Compound & Case & Method & Remark & net Ru growth per cycle at 200 °C [atoms/nm²] & net Ru growth per cycle at 400 °C [atoms/nm²] \\
\hline
thermal ALD of Ru on Ru(0001) from Ru(CH2CHCH2)2(cod), then O2, then CH3OH & doses: 10 Pa for 2 s then 100 Pa for 10 s then 100 Pa for 10 s, with 5 s purges, cod: 1,5-cyclooctadiene & a mean-field microkinetic model on optB88-vdW//rev-vdW-DF2 (worse than guessing on published processes) & this model missed its lab check; the model has no sink for the precursor's carbon, so any that stays limits growth; self-limited growth & 0.31 & 0.82 \\